Simulation summary

Crystal, Case, Method, Remark, ε_vert(-1→0) − E_VBM(monoclinic HfO₂) [eV], Franck-Condon shift in the final state of the -1 → 0 charge transition [eV], Mass-weighted displacement ΔQ between charge states 0 and -1 [amu^½ Å]
interstitial-type O defect near the interface of a monoclinic HfO₂(001) layer on non-crystalline SiO₂, "0.3 Å into the monoclinic HfO2 from interface 2, bonded to 2 Si at charge +2, bonded to 2 Si at charge -2", hybrid DFT (HSE06), one site in one model; a metastable level; the defect moves or rebonds away from this site; this method missed its lab check; includes rebonding, 0.33, 2.46, 5.1